formula, space group, method, remark, result
Cmcm ZrTe5(010) on F-43m AlAs(111)A, -, r2SCAN+rVV10, this method failed a lab check: work of separation, interface separation energy 0.547 J/m²
TiO2(100) (P4_2/mnm) with a cubic GaN(100) overlayer, -, r2SCAN+rVV10, -, interface separation energy 3.26 J/m²; minimum interfacial distance 1.80 Å; interfacial dipole energy 1.08 eV
hexagonal MoP(10-10) on a rhombohedral LaCuO2(01-12) substrate, -, r2SCAN+rVV10 with HSE06 band edges, this method failed a lab check: a barrier's change between two metals on one substrate, Ec − EF at the interface 3.05 eV; EF − Ev at the interface 0.771 eV
orthorhombic As2SO6(001)/tetragonal MnF2(101) heterostructure, -, r2SCAN+rVV10 with HSE06 band edges, -, valence-band edge of As2SO6 above that of MnF2 -1.34 eV; conduction-band edge of As2SO6 above that of MnF2 -0.438 eV
TiO2(100) (P4_2/mnm) with a 2H delafossite AgAlO2(10-10) overlayer, -, r2SCAN+rVV10, -, interface separation energy 0.306 J/m²; minimum interfacial distance 2.48 Å; interfacial dipole energy -0.132 eV
cubic TaC(100) with a face-centered cubic Pt(100) overlayer, -, r2SCAN+rVV10, -, interface separation energy 3.67 J/m²; minimum interfacial distance 2.15 Å; contact potential 2.14 eV
tetragonal AgInS2(101)/hexagonal WSe2(0001) heterostructure, -, r2SCAN+rVV10 with HSE06 band edges, -, valence-band edge of AgInS2 above that of WSe2 -0.859 eV; conduction-band edge of AgInS2 above that of WSe2 -0.821 eV
monoclinic As2Te3(201)/t-HfO2(001) heterostructure, -, r2SCAN+rVV10 with HSE06 band edges, -, valence-band edge of As2Te3 above that of HfO2 3.61 eV; conduction-band edge of As2Te3 above that of HfO2 -2.03 eV
"InAlAs (68.75% In)/In0.875Ga0.125As0.5625P0.4375 heterojunction, coherently strained to (001)-oriented In0.6875Ga0.3125As", -, HSE06 + SOC, -, conduction-band edge of In0.875Ga0.125As0.5625P0.4375 above that of In0.6875Al0.3125As -0.206 eV; valence-band edge of In0.6875Al0.3125As above that of In0.875Ga0.125As0.5625P0.4375 0.00937 eV; calculated band gap of In0.6875Al0.3125As 0.982 eV; calculated band gap of In0.875Ga0.125As0.5625P0.4375 0.785 eV
P21/c MoO2(10-1) on Pnma Ni2Si(001), -, r2SCAN+rVV10, -, interface separation energy 2.17 J/m²; minimum interfacial distance 1.63 Å; contact potential 1.13 eV
monoclinic HfS3(001)/tetragonal CuGaS2(110) heterostructure, -, r2SCAN+rVV10 with HSE06 band edges, -, valence-band edge of HfS3 above that of CuGaS2 -1.26 eV; conduction-band edge of HfS3 above that of CuGaS2 -1.51 eV
B1 MgO(100) with a B1 KF(100) overlayer, -, r2SCAN+rVV10, -, interface separation energy 0.329 J/m²; minimum interfacial distance 2.15 Å; interfacial dipole energy -1.43 eV
tetragonal CuInS2(110) with an orthorhombic BaB2Se6(001) overlayer, -, r2SCAN+rVV10, -, interface separation energy 0.315 J/m²; minimum interfacial distance 2.86 Å; interfacial dipole energy -0.591 eV
"Pnma TiSi(001) on R-3m LaCuO2(11-20), fit 3", -, r2SCAN+rVV10 with HSE06 band edges, this method failed a lab check: a barrier's change between two metals on one substrate, Ec − EF at the interface 1.24 eV; EF − Ev at the interface 2.58 eV
4H-SiC channel with an a-HfTiO4 dielectric, -, r2SCAN, a learned potential made the glass, density of the dielectric 6.18 g cm⁻³; ε_inf (insulator) 4.40
cubic ZrB12(110) on a 1:2 ordered perovskite Ba3MgNb2O9(11-20) substrate, -, r2SCAN+rVV10 with HSE06 band edges, this method failed a lab check: a barrier's change between two metals on one substrate, Ec − EF at the interface 0.371 eV; EF − Ev at the interface 3.89 eV
"orthorhombic InS(010) with an orthorhombic RuB2(100) overlayer, coincidence cell 2", -, r2SCAN+rVV10, -, minimum interfacial distance 1.90 Å; interfacial dipole energy -0.428 eV
4H-SiC channel with an a-Sr0.9Zr0.1O1.1 dielectric, -, r2SCAN with hybrid band edges, a learned potential made the glass, valence-band edge of 4H-SiC above that of Sr0.9Zr0.1O1.1 1.84 eV
rhombohedral MoS2(0001) with a body-centered cubic K(110) overlayer, -, r2SCAN+rVV10, this method failed a lab check: work of separation, interface separation energy 0.684 J/m²
F-43m ZnTe(110) on P63/mmc LiO(11-20), -, r2SCAN+rVV10 with HSE06 band edges, -, valence-band edge of ZnTe above that of LiO 2.26 eV; conduction-band edge of ZnTe above that of LiO -0.0720 eV
Sc5GaTe4, I4/m, r2SCAN+rVV10, -, atomic volume 24.5 Å3/atom
Hf2CN, R-3m, r2SCAN, -, ΔHf -1.56 eV per atom
tetragonal Ba2Nb5O9(001) on a SiC(110) (F-43m) substrate, -, r2SCAN+rVV10 with HSE06 band edges, this method failed a lab check: a barrier's change between two metals on one substrate, Ec − EF at the interface 0.856 eV; EF − Ev at the interface 1.37 eV
layered perovskite Ca3Ti2O7(100)/cubic Ge(100) heterostructure, -, r2SCAN+rVV10 with HSE06 band edges, -, valence-band edge of Ca3Ti2O7 above that of Ge -3.85 eV; conduction-band edge of Ca3Ti2O7 above that of Ge -0.489 eV